When FeMgPt₂ (P4/mmm) (+0.5% biaxial strain in the (001) plane) is calculated with r²SCAN, the strain normal to the (001) plane is -0.484 %.

When Ba2PbS3 (P-3m1) is calculated with HSE, the calculated smallest direct gap is 2.811 eV.

When AgF₂K (P6₃/mmc) (+1.5% biaxial strain in the (11-20) plane) is calculated with DD-PBE0, the calculated band gap is 5.90 eV.

We ran r²SCAN on GeSiV (P3₂12) and found that its volume is 13.4 Å³/atom.